Compound & System & Functional & Remark & Hf-177 isotropic HFCC [MHz] & Dipolar ¹⁷⁷Hf hyperfine coupling constant T (A∥ = a_iso + 2T) [MHz] \\
\hline
baddeleyite-type hafnia & pair made of a substitutional Lu impurity at the Hf site and an interstitial Cu atom, charge -1, spin 1/2, about C1 symmetry, nucleus: Hf with 7 O at 2.07 to 2.28 Å and 1 Cu at 2.69 Å, 2.69 Å from the atom with the most spin & DD-PBE0 on HSE06 geometries & hardly checked against measurements for such a metal; this charge is never the stable one; the orbital term is left out, and may be large; the isotropic part lacks core polarization & -2.20 & 3.56 \\